Formula; Functional; Remark; Log10 of the forward rate constant in s⁻¹ (200 °C); Log10 of the forward rate constant in s⁻¹ (300 °C); Log10 of the forward rate constant in s⁻¹ (400 °C); Log10 of the backward rate constant in s⁻¹ (300 °C, per site at unit coverages)
formation of cyclo[C(CH2CH)CH(O)CHCHCHCH]* and H* from cyclo[C(CH2CH2)CH(O)CHCHCHCH]* on the Ru(10-11) facet; harmonic transition-state theory on r2SCAN+rVV10//rev-vdW-DF2; the same calculation in rev-vdW-DF2 missed its lab check on barriers; 11.0; 11.4; 11.7; 6.9